Calculated properties

| compound | space group | case | theory | remark | result |
|---|---|---|---|---|---|
| rhombohedral K1 Lu1 S2 | R-3m | at a pressure of 2 GPa | DFT-PBE | - | directionally averaged hole effective mass (harmonic mean) 0.498 mₑ |
| orthorhombic Cd1 O4 Sn1 Zn1 | Pmma | - | DFT-PBEsol | doubtful | directionally averaged hole effective mass (harmonic mean) 2.946 mₑ |
| hexagonal BN | - | - | DFT (LDA) | doubtful | directionally averaged hole effective mass (harmonic mean) 0.918 mₑ |
| Mg2Cd3Zn3O8 | P3m1 | +1.2% uniaxial strain along [0001] | DFT-PBEsol | doubtful: the gap is so narrow that the bands may be inverted | directionally averaged hole effective mass (harmonic mean) 0.540 mₑ |
| tetragonal Al1 B1 N2 | P-4m2 | +2% equibiaxial strain in (110), other strain components zero | RPBE+D3 | - | directionally averaged hole effective mass (harmonic mean) 0.699 mₑ |
| CuAu-ordered AlInAs2 | P-4m2 | -0.8% uniaxial strain along [110] | DFT-PBE | - | directionally averaged hole effective mass (harmonic mean) 0.119 mₑ; strain energy per atom 0.367 meV per atom; uniaxial tensile stress (negative in compression) -0.454 GPa |
| rhombohedral Ga1 In2 O6 Sc1 | R3 | +2% uniaxial strain parallel to [1-100] | DFT-PBEsol | doubtful | directionally averaged hole effective mass (harmonic mean) 1.948 mₑ |
| monoclinic Al1 In2 N4 Sc1 | Cm | in the In$_2$GaAlN$_4$ lattice | LAK | - | directionally averaged hole effective mass (harmonic mean) 2.448 mₑ |